[r2SCAN+rVV10] a shorted capacitor of polar (Pca21) HfO2 (001) between Ti-ended TiN(111) electrodes, 8 cation planes thick, rock-salt TiN strained to fit the film, abrupt single-domain model, polarization counted from cubic fluorite, with 1/2 O removed for each outermost cation at its top interface, polarized away from the top interface, planes counted from the interface that the polarization points away from (remark: not checked against measurements): layer-projected DOS at the Fermi energy, cation layer 7 = 0.019 per eV per cation, layer-projected DOS at the Fermi energy, cation layer 8 = 0.31 per eV per cation
[DFT-HSE06] monoclinic HfO₂, Mg_Hf–N_O center, charge 0, spin 1/2, on the O site with 3 Hf at a mean 2.08 Å, about C1 symmetry, nucleus: Mg with 6 O at 2.01 to 2.29 Å and 1 N at 2.37 Å, part of the defect, 2.37 Å from the atom with the most spin (remark: the isotropic part lacks core polarization): isotropic hyperfine constant a(²⁵Mg) = 3.09 MHz, anisotropic ²⁵Mg hyperfine coupling constant b (A∥ = a + 2b) = -0.31 MHz